orthorhombic Mo12PtGe3 in Pmmm by r²SCAN+SOC -> density of states within about 0.4 eV of the Fermi energy 0.506 states/eV per atom
tetragonal CaLaSe2 in P4/mmm, neutral La vacancy, 32-atom cell by hybrid DFT (HSE06) -> density of states within about 0.4 eV of the Fermi energy 0.234 states/eV per atom
orthorhombic Mg2Pb4S5Se in Pmm2, neutral Pb antisite on the Mg site (next to 4 S and 2 Se), 24-atom cell by hybrid DFT (HSE06) -> average outward displacement of the defect's nearest neighbors 0.191 Å, largest atomic shift in the host crystal 0.224 Å
Ga2Al4AsSb5 in C2, neutral Sb vacancy (site 1 of 5), 36-atom cell, from the pure elements by DFT (r2SCAN) -> energy of formation 3.56 eV
monoclinic In3Au4Sb3Bi2 in Cm, neutral Sb antisite on the In site (site 1 of 3), 36-atom cell, from the pure elements by WC (remark: doubtful: it includes the strain energy of another functional's geometry) -> energy of formation 0.68 eV
monoclinic BaSn5Te6 in C2/m by rev-vdW-DF2 (remark: doubtful) -> electron effective mass 0.13 m₀
orthorhombic TaWN2 in Cmc2_1, Bi-for-Ta substitution, 1 in 8 by optB86b-vdW -> density of states within about 0.4 eV of the Fermi energy 0.366 states/eV per atom
trigonal Y9In3O2 in P-3m1, Pb-for-In substitution (site 1 of 2), 1 in 6 by DFT (PBEsol) -> density of states within about 0.4 eV of the Fermi energy 0.792 states/eV per atom
(110)-oriented tetragonal Hf3Fe2Cu surface in P4/mmm, 4.4 Å film by DFT (PBEsol) -> calculated band gap 0.00 eV
(10-10)-oriented rhombohedral SrThCl6 surface in R-3, 7.8 Å film by SOGGA -> IP 7.75 eV
Sc2MoAl3 in R-3m, neutral Sc vacancy, 24-atom cell by DFT (LDA) -> density of states within about 0.4 eV of the Fermi energy 0.727 states/eV per atom
tetragonal BaV2P2 in I4/mmm, C-for-P substitution, 1 in 10 by PBEsol+DMFT -> maximum PM-phase persistent d-shell moment 0.461 Bohr magnetons, instantaneous d-shell moment (maximum over sites) 1.914 Bohr magnetons
orthorhombic CdAlInO4 in Imma by DFT (r2SCAN) -> ΔHf -2.16 eV/atom
(100)-oriented orthorhombic RaAg2SnSe4 surface in I222, 10.5 Å film by DFT (r2SCAN) (remark: doubtful: the cells may differ in a second way, such as a distortion that only some of them made, so their differences needn't come from the stated change) -> surface energy per unit area 0.36 J/m^2
CsTlTeSe2 in C2/m, (010) surface, 10.7 Å film by DFT (r2SCAN) -> calculated band gap 1.15 eV
tetragonal MgAg2SiS4 in I-42m by mTASK -> electron effective mass 0.32 m₀
Ca2PbI6 in P-31m, neutral H interstitial, 27-atom cell, from the pure elements by DFT (LDA) (remark: doubtful: it includes the strain energy of another functional's geometry) -> energy of formation 1.87 eV
IrSn2 in Fm-3m, (311) surface, 9.6 Å film by HSEsol -> calculated band gap 0.00 eV [experimental value: bulk IrSn2 (Fm-3m): band gap = 0 eV (a metal, no gap)]
trigonal RbCdBiCl6 in P312 by DFT (LDA) -> V/N 30.2 Å³ per atom
tetragonal Ta2NbMo3 in P4/mmm by r²SCAN+SOC (remark: doubtful: it includes the strain energy of another functional's geometry) -> ΔHf -0.18 eV/atom
Ta2Si in I4/mcm, Pt substituting for Ta, 1 in 16 by HISS -> density of states within about 0.4 eV of the Fermi energy 0.383 states/eV per atom
tetragonal NaBGeO4 in I-4, Pb-for-Na substitution, 1 in 8 by hybrid DFT (HSE06) (remark: doubtful: it includes the strain energy of another functional's geometry) -> substitution energy 5.79 eV
tetragonal Y4SiGeS2 in I-4m2, Bi-for-Ge substitution, 1 in 4 by DFT (LDA) -> density of states within about 0.4 eV of the Fermi energy 0.218 states/eV per atom
La2LuScO6 in P3m1 by r²SCAN+rVV10 -> electron effective mass 1.28 m₀
tetragonal La2Co3PtAs4 in P-4m2 by DFT (r2SCAN) -> density of states within about 0.4 eV of the Fermi energy 0.480 states/eV per atom, spin polarization near the Fermi level -9.35 %, maximum site-projected spin moment 1.580 Bohr magnetons
In3AlP3Sb in Pm, neutral Al-on-In antisite (next to 4 P), 32-atom cell by evGW0@r²SCAN -> calculated widest band gap in the vicinity of the Fermi level 0.513 eV, calculated energy gap between occupied and unoccupied states 0.513 eV
(100)-oriented monoclinic ZrTiGeSi3 surface in C2, 8.7 Å film by MACE-MPA-0 (machine-learned potential) -> surface energy per unit area 1.53 J/m^2
tetragonal MgCoB in P4/nmm by DFT (r2SCAN) -> density of states within about 0.4 eV of the Fermi energy 0.249 states/eV per atom
Co2ZnGe in P4/mmm, (110) surface, 4.0 Å film by v2-sregTM -> workfunction 4.62 eV
(110)-oriented tetragonal Y2ZnAl surface in P4/mmm, 7.5 Å film by r²SCAN+SOC -> workfunction 3.67 eV
monoclinic YSc2N3 in P2_1/m by DFT (PBEsol) -> Hill shear modulus 145.0 GPa, Young's modulus (Voigt–Reuss–Hill average) 347.7 GPa, Poisson's ratio (Voigt–Reuss–Hill average) 0.199, polycrystalline P-wave velocity 8.781 km/s, polycrystalline transverse sound velocity 5.381 km/s, Debye temperature derived from elastic moduli 768.0 K
monoclinic ScInCrF6 in C2 by hybrid DFT (HSE06) -> calculated band gap 4.04 eV